r2SCAN+rVV10//rev-vdW-DF2 predicts that hydrogen abstraction from CH3CH2OH* by acac*, yielding CH3CH2O* and Hacac*, on Ru(0001) (Hacac: acetylacetone (enol), acac: acetylacetonate) (remark: not checked against measurements) has a reaction energy with each species adsorbed separately of -0.16 eV. r2SCAN+rVV10 gives the reaction C4H7O2* + H* → C3H8 + CO2* at a full inhibitor layer of butanoic acid (bound by nPrCOOH + OH* → C4H7O2* + H2O; 3.4 per nm²) on amorphous SiO2 with 4.1 OH per nm² (1.45 nm² cell) (remark: this method missed its lab check on layers' densities and losses; one patch of a glass that a learned potential made; the slab has a lower form) a reaction energy to the separated products of 1.91 eV. HSE06-D3(BJ)//r2SCAN+rVV10 gives the reaction Hf(NO3)4 → Hf(NO3)3* + NO3* (with one of the surface's OH pulled off it and onto the Hf) on amorphous Ta2O5 with 4.7 OH per nm² (1.27 nm² cell) (remark: not checked against measurements; one patch of a glass that a learned potential made; the slab has a lower form) an E(adsorbed products) − E(separated reactants) of -1.88 eV. RPBE//rev-vdW-DF2 predicts that the dissociation of adsorbed CH2CHCHCH2O into adsorbed CH2CHCHCH2 and O on Ir(211) (remark: not checked against measurements) has a reaction energy with each species adsorbed separately of -0.79 eV. RPBE//rev-vdW-DF2 gives the dissociation of adsorbed BBB into adsorbed B2 and B on Mo(110) (remark: not checked against measurements) a reaction energy with each species adsorbed separately of 0.67 eV. rev-vdW-DF2 gives the reaction Co(Cp)* → Co* + (Cp)* on Si-terminated CoSi2(111) (remark: this method puts whole depositions too far uphill) a reaction energy with each species adsorbed separately of 1.10 eV. r2SCAN+rVV10//rev-vdW-DF2 predicts that the elementary step SiH2OH* + * → SiH2* + OH* on W(110) (remark: not checked against measurements) has a reaction energy with each species adsorbed separately of -0.24 eV. optB88-vdW//rev-vdW-DF2 gives the elementary step *N2H4 → 2 *NH2 on Rh(111) in the presence of 4.0 preadsorbed NH species per nm² (1.01 nm² of surface per periodic cell) (remark: not checked against measurements) a reaction energy with each species adsorbed separately of -1.14 eV.